Calculated properties

tetragonal Ba₂PdIn₇ (P-4m2) by r²SCAN → ε′(633 nm) -5.9, imaginary part of the dielectric constant at a wavelength of 633 nm 22
A15 Ta₃Sb by r²SCAN → ε′(633 nm) 5.4, imaginary part of the dielectric constant at a wavelength of 633 nm 26